Calculated properties

compound; system; theory; remark; result
Si(111) surface with each topmost Si atom capped by a single CH3; etch step (*Si)3Si(CH3) + H2O(g) + H2O(g) → (*Si)3Si(OH) + CH4(g) + H2O(g) (H2O replacing CH3, with a second H2O as the proton's relay), A_cell = 1.15 nm²; rev-vdW-DF2//r²SCAN+rVV10; not checked against measurements; "co-adsorption energy of the two reactant molecules (negative if bound) -0.45 eV; overall reaction energy (isolated reactants to isolated products) -0.88 eV; final-state energy relative to the separated reactants (products still adsorbed) -1.24 eV; energy required to desorb both gaseous products 0.37 eV"
low-cristobalite SiO2(101) with 4.9 single silanol groups per square nanometre; "reaction O-ZrCl3* + H2O + H2O → O-ZrCl2(OH)* + HCl + H2O (co-reactant's ligand exchange; following O-H* + ZrCl4 → O-ZrCl3* + HCl; the grafted Zr is bonded to one O and one OH of the surface), in-plane supercell area 1.63 nm²"; ωB97M-V//r²SCAN+rVV10 with a CCSD(T) cluster correction; not checked against measurements; "co-adsorption energy of both molecules before reaction, negative if bound -1.77 eV; reaction energy ΔE, separated reactants → separated products 0.24 eV; reaction energy excluding product desorption (separated reactants to adsorbed products) -0.53 eV; energy required to desorb both gaseous products 0.77 eV"
β-Si3N4(0001) with 6.0 NH2 and 6.0 NH per nm²; "etch step (*N)2(*NH)Ti(NH2) + HF(g) + H2O(g) → (*N)2(*NH)TiF + H2O(g) + NH3(g) (HF replacing NH2, with H2O as the proton's relay; Ti in place of the reacting Si atom), 1.50 nm² cell"; HSE06-D3(BJ)//r²SCAN+rVV10 with a ωB97M-V cluster correction; not checked against measurements; "co-adsorption energy of the two reactant molecules (negative if bound) -1.18 eV; overall reaction energy (isolated reactants to isolated products) -1.27 eV; final-state energy relative to the separated reactants (products still adsorbed) -2.00 eV; energy required to desorb both gaseous products 0.73 eV"